First-principles data

Task: estimate the PBEsol result for the band of the O-H stretch of OH bonded to three Zn (3 modes per cell) at the reacting site before the step O-H* + MoO2Cl2 → O-MoO2Cl* + HCl on hydroxylated wurtzite ZnO(0001), with 5.6 bridging OH per nm² (1.1 nm² cell) (remark: not checked against measurements; the slab has an unscreened polarization field; rough, from few k-points).
Answer: infrared intensity (per cell, summed over both in-plane directions) 1.4 km/mol

Task: estimate the PBEsol result for the band of the rock of SiH3 bonded to Ge (4 modes per cell) at the reacting site after the step Si2H6(g) → SiH3* + SiH3* (at neighbouring atoms of two dimers in one row (bare Ge and bare Ge)) on Si(001)-(2×1) surface terminated with hydrogen except at the reaction site (2.4 nm² supercell) (remark: not checked against measurements; the product may have lower forms; rough, from few k-points).
Answer: infrared intensity (per cell, summed over both in-plane directions) 19 km/mol

Q: What does PBEsol give for the band of the rock of CH3 bonded to C (mixed with the C-C stretch of CH3 bonded to C; the lower in wavenumber of 2 such; one mode per cell) at the reacting site after the step OH* + EtSH → SEt* + H2O on hydroxylated monoclinic HfO2(-111), with 2.3 terminal OH and 2.3 bridging OH per nm² (1.3 nm² cell) (remark: not checked against measurements; the product may have lower forms; rough, from few k-points)?
A: The infrared intensity (per cell, summed over both in-plane directions) is 9.4 km/mol.

Q: What does PBEsol give for the band of the Ge-H stretch of GeH bonded to Ge and two Si (one mode per cell) at the reacting site after the step Si-H* + MoO2Cl2 → Si-MoO2Cl* + HCl on Si0.5Ge0.5(100)-(2×1), with one H on each dimer atom (1.2 nm² cell) (remark: not checked against measurements; one random arrangement of the alloy; the product may have lower forms)?
A: The infrared intensity (per cell, field normal to the surface) is 6.6 km/mol.

Q: What does r²SCAN+rVV10 give for the band of the bend of NH bonded to three Al (2 modes per cell) at the reacting site after the step N-H* + Hf(NEtMe)4 → N-Hf(NEtMe)3* + HNEtMe on (101̄0) surface of AlN with one NH₂ group bonded to each outermost aluminum and one hydrogen atom to each outermost nitrogen (0.9 nm² supercell) (remark: not checked against measurements; noisy force constants; the product may have lower forms)?
A: The infrared intensity (per cell, field normal to the surface) is 0.5 km/mol.

Q: What does r²SCAN+rVV10 give for the band of the bend of OH bonded to Hf and Si (one mode per cell) at the reacting site before the step O-HfCl3* + H2S → O-HfCl2(SH)* + HCl (earlier: HfCl4 binds at O-H and loses Cl as HCl) on α-cristobalite SiO₂(101) with a single-silanol density of 4.9 nm⁻² (1.6 nm² supercell) (remark: not checked against measurements)?
A: The infrared intensity (per cell, field normal to the surface) is 110 km/mol.

Q: What does r²SCAN+rVV10 give for the band of the torsion of OH bonded to Ga (mixed with the bend of OH bonded to two Zn; 2 modes per cell) on amorphous InGaZnO₄ with 6.9 OH/nm² (1.2 nm² supercell) (remark: not checked against measurements; one small patch, and a learned potential made the glass)?
A: The infrared intensity (per cell, field normal to the surface) is 25 km/mol.

Q: What does r²SCAN+rVV10 give for the band of the bend of OH bonded to two Sr and Ti (the lower in wavenumber of 2 such; 4 modes per cell) on hydroxylated tetragonal SrTiO3(001), SrO-ended, with 3.3 OH that bridge two Sr and 3.3 lattice OH per nm² (1.2 nm² supercell) (remark: not checked against measurements; the real surface's full reconstruction is left out)?
A: The infrared intensity (per cell, field normal to the surface) is 0.0 km/mol.